First-principles data

r2SCAN+rVV10 predicts that KAl$_2$(PO$_4$)$_2$(OH)·4H$_2$O [#32] has an electrons per atom (filled shells, K 3p) of 6.0, a band centre from the valence band top (filled shells, K 3p) of -10.81 eV, an electrons per atom (filled shells, Al 3p) of 0.7, a band centre from the valence band top (filled shells, Al 3p) of -4.97 eV, an electrons per atom (filled shells, H 1s) of 0.4 and a band centre from the valence band top (filled shells, H 1s) of -7.04 eV.

r2SCAN predicts that La$_5$Mg$_4$In [#123] has a nearest neighbours (La–In) of 3.42 Å and a nearest neighbours (La–Mg) of 3.42 Å.